formula  space group  system  theory  remark  shortest Sb–Mg separation, defect charge +1 [Å]  off-center displacement of Sb (charge state +1) [Å]
Mg3CdTe4  P-43m  Sb on Te's site, an ordered alloy  r²SCAN+rVV10  this charge state isn't settled  2.76  0.67